Calculated properties

## ZrTaV2Se6 (space group P1)
r2SCAN+rVV10 results
density ρ: 6.65 g/cc
energy above the lowest-energy combination of other phases: 47 meV atom⁻¹
atomization energy per atom: 5.19 eV per atom